Calculated properties

Formula & measured & Functional & Remark & Result \\
\hline
cubic CrN (100) covered by kesterite Cu$_2$ZnGeTe$_4$ (001) & - & r2SCAN+rVV10 with HSE06 band edges & - & valence-band edge of the film above that of the substrate 0.72 eV; conduction-band edge of the film above that of the substrate -0.51 eV \\
cubic InSb (110) covered by hexagonal CdSe (10$\bar{1}$0) & - & r2SCAN+rVV10 with HSE06 band edges & - & valence-band edge of the film above that of the substrate -1.24 eV; conduction-band edge of the film above that of the substrate 0.13 eV \\
cubic RbHgF$_3$ (110) covered by tetragonal ZnSiAs$_2$ (110) & - & r2SCAN+rVV10 with HSE06 band edges & - & valence-band edge of the film above that of the substrate 2.05 eV; conduction-band edge of the film above that of the substrate 1.52 eV \\
monoclinic Y$_2$GeO$_5$ (20$\bar{1}$) covered by X$_1$-La$_2$SiO$_5$ (010) & - & r2SCAN+rVV10 with HSE06 band edges & - & valence-band edge of the film above that of the substrate 0.46 eV; conduction-band edge of the film above that of the substrate 0.84 eV \\
tetragonal Zr$_3$GeO$_8$ (001) covered by β-NaN$_3$ (01$\bar{1}$2) & - & r2SCAN+rVV10 with HSE06 band edges & - & valence-band edge of the film above that of the substrate 1.04 eV; conduction-band edge of the film above that of the substrate 0.56 eV \\
cubic CdTe (100) covered by tetragonal Ca$_4$Sb$_2$O (001) & - & r2SCAN+rVV10 with HSE06 band edges & - & valence-band edge of the film above that of the substrate 0.45 eV; conduction-band edge of the film above that of the substrate 0.53 eV \\
rhombohedral RbSmSe$_2$ (10$\bar{1}$4) covered by monoclinic ZrS$_3$ (001) & - & r2SCAN+rVV10 with HSE06 band edges & 4f levels left out & valence-band edge of the film above that of the substrate -1.72 eV; conduction-band edge of the film above that of the substrate -2.27 eV \\
F-43m ZnSe(110) on F-43m GaAs(110) & the interface of GaAs with ZnSe: valence band offset = 1 eV (in size, film, (001) face, Ga-rich interface, Ga/As XPS intensity ratio 1.5) & HSE & - & valence-band edge of the film above that of the substrate -1.01 eV \\
P-4m2 AlInP2(112) [zincblende (110)] on Fd-3m ZnGa2O4(110) & - & r2SCAN+rVV10 with HSE06 band edges & - & valence-band edge of the film above that of the substrate 2.64 eV; conduction-band edge of the film above that of the substrate 0.40 eV \\
hexagonal BN (0001) covered by thortveitite-type In$_2$Si$_2$O$_7$ (110) & - & r2SCAN+rVV10 with HSE06 band edges & - & valence-band edge of the film above that of the substrate -1.97 eV; conduction-band edge of the film above that of the substrate -2.71 eV \\
orthorhombic AlGaN$_2$ (100) [wurtzite (11-20)] covered by tetragonal AlGaAs$_2$ (112) [zincblende (110)] & - & r2SCAN+rVV10 with HSE06 band edges & - & valence-band edge of the film above that of the substrate 1.77 eV; conduction-band edge of the film above that of the substrate -0.87 eV \\
rhombohedral Te$_4$O$_9$ (0001) covered by rhombohedral Al$_2$O$_3$ (0001) & - & r2SCAN+rVV10 with HSE06 band edges & - & valence-band edge of the film above that of the substrate 0.56 eV; conduction-band edge of the film above that of the substrate 5.13 eV \\
cubic Si (110) covered by tetragonal CuAlS$_2$ (110), coincidence cell 2 & - & HSE & not checked against measurements & valence-band edge of the film above that of the substrate -1.19 eV; conduction-band edge of the film above that of the substrate 0.81 eV \\
cubic Y$_2$O$_3$ (110) covered by cubic GaN (110) & - & r2SCAN+rVV10 with HSE06 band edges & - & valence-band edge of the film above that of the substrate 1.50 eV; conduction-band edge of the film above that of the substrate -1.18 eV \\
hexagonal GaN (11$\bar{2}$0) covered by tetragonal InGaP$_2$ (112) [zincblende (110)] & - & r2SCAN+rVV10 with HSE06 band edges & - & valence-band edge of the film above that of the substrate 1.35 eV; conduction-band edge of the film above that of the substrate -0.07 eV \\
tetragonal AlInP$_2$ (100) [zincblende (110)] covered by tetragonal AlInAs$_2$ (112) [zincblende (110)], coincidence cell 3 & - & HSE & not checked against measurements & valence-band edge of the film above that of the substrate 0.52 eV; conduction-band edge of the film above that of the substrate -0.25 eV \\
monoclinic AlGa$_3$N$_4$ (010) [wurtzite (11-20)] covered by rock-salt KF (100) & - & r2SCAN+rVV10 with HSE06 band edges & - & valence-band edge of the film above that of the substrate -4.46 eV; conduction-band edge of the film above that of the substrate 0.20 eV \\
tetragonal InGaAs$_2$ (112) [zincblende (110)] covered by tetragonal CdSnAs$_2$ (110), coincidence cell 3 & - & r2SCAN+rVV10 with dielectric-dependent hybrid r2SCAN band edges & not checked against measurements & valence-band edge of the film above that of the substrate 0.01 eV; conduction-band edge of the film above that of the substrate -0.39 eV \\
F-43m CdSe(110) on I-42d AgAlTe2(110) & - & r2SCAN+rVV10 with dielectric-dependent hybrid r2SCAN band edges & not checked against measurements & valence-band edge of the film above that of the substrate -0.79 eV; conduction-band edge of the film above that of the substrate -1.32 eV \\
tetragonal ZnSnAs$_2$ (100) covered by cubic CdS (100), coincidence cell 2 & - & HSE & not checked against measurements & valence-band edge of the film above that of the substrate -1.19 eV; conduction-band edge of the film above that of the substrate 0.26 eV \\
tetragonal CdSiAs$_2$ (110) covered by tetragonal CdGeAs$_2$ (110) & - & r2SCAN+rVV10 with HSE06 band edges & not checked against measurements & valence-band edge of the film above that of the substrate 0.27 eV; conduction-band edge of the film above that of the substrate -0.73 eV \\
hexagonal InN (0001)A covered by rhombohedral Bi$_2$Se$_3$ (0001) & - & r2SCAN+rVV10 with HSE06 band edges & - & valence-band edge of the film above that of the substrate 0.94 eV \\
tetragonal CuGaSe$_2$ (110) covered by tetragonal AlGaAs$_2$ (100) [zincblende (110)] & - & r2SCAN+rVV10 & not checked against measurements & valence-band edge of the film above that of the substrate -0.15 eV; conduction-band edge of the film above that of the substrate 0.65 eV \\
cubic ZnSe$_2$ (110) covered by cubic Y$_3$Al$_5$O$_{12}$ (110) & - & r2SCAN+rVV10 with HSE06 band edges & - & valence-band edge of the film above that of the substrate -2.99 eV; conduction-band edge of the film above that of the substrate 1.60 eV \\
tetragonal InGaP$_2$ (100) [zincblende (110)] covered by cubic Ge (110), coincidence cell 3 & - & r2SCAN+rVV10 with HSE06 band edges & this method missed its lab check & valence-band edge of the film above that of the substrate 0.96 eV; conduction-band edge of the film above that of the substrate -0.15 eV \\
anti-bixbyite Mg$_3$P$_2$ (110) covered by cubic BaZrO$_3$ (110) & - & r2SCAN+rVV10 with HSE06 band edges & - & valence-band edge of the film above that of the substrate -2.50 eV; conduction-band edge of the film above that of the substrate -0.06 eV \\
β-FeSi$_2$ (010) covered by monoclinic As$_2$Te$_3$ (100) & - & r2SCAN+rVV10 with HSE06 band edges & - & valence-band edge of the film above that of the substrate -0.11 eV; conduction-band edge of the film above that of the substrate -1.07 eV \\
C2/m As2Te3(001) on P-3m1 La2O3(01-11) & - & r2SCAN+rVV10 with HSE06 band edges & - & valence-band edge of the film above that of the substrate 1.72 eV; conduction-band edge of the film above that of the substrate -2.89 eV \\
palmierite-type Sr$_3$V$_2$O$_8$ (0001) covered by rocksaline MgMoN$_2$ (0001) & - & r2SCAN+rVV10 with HSE06 band edges & - & valence-band edge of the film above that of the substrate 5.12 eV; conduction-band edge of the film above that of the substrate 1.17 eV \\
tetragonal AgGaS$_2$ (110) covered by tetragonal ZnGeP$_2$ (110) & - & r2SCAN+rVV10 with dielectric-dependent hybrid r2SCAN band edges & this method missed its lab check & valence-band edge of the film above that of the substrate 0.95 eV; conduction-band edge of the film above that of the substrate 0.17 eV \\
MoSi2-type OsAl$_2$ (101) covered by hexagonal Al$_5$C$_3$N (0001) & - & r2SCAN+rVV10 with HSE06 band edges & - & valence-band edge of the film above that of the substrate -1.82 eV; conduction-band edge of the film above that of the substrate -0.55 eV \\
monoclinic ScAl$_3$N$_4$ (010) [wurtzite (11-20)] covered by orthorhombic Si$_2$N$_2$O (100) & - & r2SCAN+rVV10 with HSE06 band edges & - & valence-band edge of the film above that of the substrate -1.57 eV; conduction-band edge of the film above that of the substrate 0.04 eV \\